Calculated properties

perovskite SrHfO3 with 2 Sr replaced by Ca in a supercell of 8 formula units, one quasi-random cell, stress-free, space group P21/m by DD-PBE0 on r2SCAN+rVV10 geometries (remark: not checked against measurements) → calculated energy gap 6.4 eV
clean TiN(100), bis(ethylcyclopentadienyl)ruthenium adsorbed on a full inhibitor layer of butyltrihydroxysilane (bound by Si(nBu)(OH)3 → SiC4H11O3* + ½ H2; 5.6 per nm²), 1.78 nm² cell, gas at 10 Pa by transition-state theory on rev-vdW-DF2//r2SCAN+rVV10 (remark: not checked against measurements; its electronic state is in doubt; with estimated vibrations) → log10 θeq of the intact molecule at 250 °C, neglecting reactions -11.0
monoclinic Hf0.5Zr0.5O2, space group P21/c, doped with strontium (6.25% of cation sites) and containing 3.12% compensating oxygen vacancies, clamped to the polar phase's (111) plane at +2% biaxial strain, in its own lowest orientation, one quasi-random Hf15Zr15Sr2O62 cell by r2SCAN+rVV10 → mass density 7.938 g/cm^3, ω_eff of the polar phonons 329 cm⁻¹
hydroxylated monoclinic HfO2(-111) surface (2.3 terminal OH/nm², 2.3 bridging OH/nm²), Hf atom (bonded to 4 Br, and to 2 O of the surface) of intact adsorbed HfBr4, coverage 0.76 per nm² by r2SCAN+rVV10 (remark: at best metastable, as a reacted form is lower; a bond of the surface opens) → Hf-Br bond length (min) 2.53 Å, longest Hf–Br bond length 2.84 Å, shortest Hf–O bond length to the surface 1.96 Å, maximum Hf–O bond distance to the substrate 2.21 Å, z coordinate relative to the highest non-hydrogen atom of the slab without adsorbate 0.6 Å
a single Ag adatom on graphene by transition-state theory on rev-vdW-DF2 (remark: the same calculation in r2SCAN+rVV10 missed its lab check on barriers; the prefactor is assumed, and may be tenfold off; only a scale, as the barrier is under 3 kT) → hop frequency per pathway in the easiest direction at 25 °C 6.2e+12 s⁻¹, hop frequency per pathway in the easiest direction at 100 °C 7.8e+12 s⁻¹, hop frequency per pathway in the easiest direction at 250 °C 1.1e+13 s⁻¹, hop frequency per pathway in the easiest direction at 400 °C 1.4e+13 s⁻¹
gas-phase oxidative addition Ru(dmbd)(CO)2 + H2 → RuH2(dmbd)(CO)2, dmbd: 2,3-dimethylbutadiene by PW6B95-D3(BJ)//ωB97X-D3(BJ) (remark: the same calculation in ωB97M-V missed its lab check on activation energies; a lower saddle may exist) → relative enthalpy ΔH of the singlet TS in step 2 of 2 at 298 K (separated reactants as zero) -35.1 kJ mol⁻¹
*CH3CH2OH + *Cl → *CH3CH2O + *HCl on Ir(111) by rev-vdW-DF2 (remark: this method missed its lab check) → barrier height from the separately adsorbed reactants 1.34 eV
O vacancy in the vicinity of the a-In3GaZn2O8/a-Al2O3 interface, 6.6 Å into the amorphous In3GaZn2O8 from interface 2, total charge 0, reaction: the O vacancy + H2 → 2 H on its cations by r2SCAN+rVV10 (remark: one path at one site in one model; the H2 is bound to the site; an end point may not be fully relaxed; more than one step, with one saddle converged; not checked against measurements) → ETS relative to neutral site + H2(g) 1.55 eV
α-cristobalite SiO2(101) with 2.4 OSiMe3 and 2.4 OH per nm², recoil ejection of CH3 from the surface, kick along the outward normal to the group CH3 as a whole, which has 1 C-Si bond to the surface and whose C lies 1.00 Å below the highest atom, 1.63 nm² cell at 0 K by r²SCAN → initial length of the C–Si bond to the surface 1.86 Å, mean C-H bond length within the group (before the kick) 1.09 Å, total Bader charge of the group before recoil -0.67 e, pre-recoil Bader charge QB of the C that receives the kick -0.78 e, mean Bader charge on the bonded Si neighbors before the kick 2.89 e
aqueous [Rh(OH)2(H2O)4]⁺, octahedral, singlet by B3LYP-D4/C-PCM with no outer waters → Rh–O distance to the hydroxido ligand 1.972 Å, d_min(Rh–OH2) 2.056 Å, maximum Rh–O distance to coordinated water 2.140 Å
gas-phase dissociative electron attachment e⁻ + Te(iPr) → Te + iPr⁻ by ωB97M-V//ωB97X-D3(BJ) (remark: not checked against measurements; a structure keeps a stray imaginary mode) → thermodynamic energy threshold E_thr at 0 K 2.35 eV
bare platinum(111), reaction MoCl5 → MoCl4* + Cl* at a full inhibitor layer of (dimethylamino)trimethylsilane (bound by SiMe3(NMe2) → SiC5H14N* + ½ H2; 1.8 per nm²), less one molecule per cell,, 1.67 nm² cell by r2SCAN+rVV10 (remark: not checked against measurements) → ΔE, separated reactants → adsorbed products -3.82 eV